crystal  space group  case  theory  remark  surface energy [J/m2]
PdPS  P213  (001) surface, 5.8 Å film  PET-OMat-S (machine-learned potential)  -  0.35
Hg3Zn2Te5 (mercury zinc telluride)  C2  (100) face, 5.0 Å film  r2SCAN  -  0.30
InGaAl2N4 (indium gallium aluminum nitride)  C2/m  (010) face, 6.0 Å film  LDA  doubtful: it includes the strain energy of another functional's geometry  2.18
RbSnInCl6 (rubidium tin indium chloride)  P312  (11-20) face, 10.6 Å film  HSE06  -  0.07
CdSnO3 (cadmium tin oxide)  P21/m  (010) face, 8.1 Å film  PBEsol  -  1.15
intermetallic HfPdCu (110)  I4mm  11.9 Å film  PBEsol  -  1.78
BaAs3 (barium arsenide)  P21/c  (010) face, 3.9 Å film  PBEsol  -  0.52
intermetallic TiAgAl2 (100)  I-4m2  7.8 Å film  EAM (force field)  -  1.05